tetragonal Sc4Pd5Ag(110) surface (P4/mmm, No. 123), slab thickness = 4.7 Å
functional: GGA-PBEsol
E_vac − EF: 3.74 eV

rhombohedral RbK2SbBr6 (R3, No. 146), Cl_Br center (site 2 of 2), 1 in every 18 substituted
functional: r2SCAN meta-GGA
substitution energy: -0.26 eV